Calculated properties

Formula & Symmetry & Method & Remark & Result \\
\hline
Ba$_{2}$HfSe$_{4}$ (barium hafnium selenide) & I4/mmm & r²SCAN+rVV10 & - & bulk modulus B$_{0}$ 54 GPa \\
silver aluminum oxide & R3m & r2SCAN & - & n(Ag 4d) per atom summed over filled states 9.8; centre of gravity of the occupied Ag 4d states with respect to the top of the valence band -2.70 eV; n(Al 3p) per atom summed over filled states 0.7; centre of gravity of the occupied Al 3p states with respect to the top of the valence band -4.15 eV; n(O 2p) per atom summed over filled states 5.2; centre of gravity of the occupied O 2p states with respect to the top of the valence band -3.06 eV \\
Rb2YBiSe4 & P2/m & r²SCAN+rVV10 & - & n(Rb 4p) per atom summed over filled states 6.0; centre of gravity of the occupied Rb 4p states with respect to the top of the valence band -10.59 eV; n(Y 4d) per atom summed over filled states 1.7; n(Bi 6s) per atom summed over filled states 2.0; centre of gravity of the occupied Bi 6s states with respect to the top of the valence band -9.74 eV; n(Bi 6p) per atom summed over filled states 2.2 \\
Mg2NbNi9 & P4/mmm & r2SCAN & metallic, and in good metals electrons carry most of the heat & K/μ 1.93; compressional wave velocity 6.08 km s⁻¹; transverse elastic wave velocity v$_{t}$ 3.37 km s⁻¹; mean sound velocity v$_{m}$ 3.75 km s⁻¹; Debye characteristic temperature 490 K; glass limit of κ$_{lat}$ 1.4 W/m-K \\
CaCuMnTe$_{3}$ (calcium copper manganese telluride) & P2$_{1}$/m & r²SCAN+rVV10 & - & n(Te 5p) per atom summed over filled states 4.9; DOS-weighted average of E − E$_{F}$ over occupied Te 5p states -2.75 eV \\
Sc-Ni-In compound Sc$_{13}$Ni$_{6}$In & R$\bar{3}$m & r2SCAN & - & n(Sc 3d) per atom summed over filled states 1.9; DOS-weighted average of E − E$_{F}$ over occupied Sc 3d states -1.46 eV; n(Ni 3d) per atom summed over filled states 8.9; DOS-weighted average of E − E$_{F}$ over occupied Ni 3d states -2.17 eV; n(In 5s) per atom summed over filled states 1.3; DOS-weighted average of E − E$_{F}$ over occupied In 5s states -5.97 eV \\
Ba-Y-Ga compound BaYGa & P4/nmm & r2SCAN & - & worst-axis resistivity scaling figure of merit ρ$_{0}$ × λ 201 ×10⁻¹⁶ Ω m² \\
Y3S2 & R-3c & HSE06 & - & size of the largest magnetic moment inside any yttrium atomic sphere 0.11 μ_B \\